Calculated properties

- Ge-alloyed polar Pca2₁ ZrO<sub>2</sub> with Ge on 6.25% of cation sites, (001) epitaxial film, 0% biaxial strain, alloy modeled by one Zr<sub>30</sub>Ge<sub>2</sub>O<sub>64</sub> SQS: r2SCAN+rVV10 mean Born effective charge of Ge 4.46 e, mean Born effective charge of Zr 5.36 e, mean Born effective charge of O -2.65 e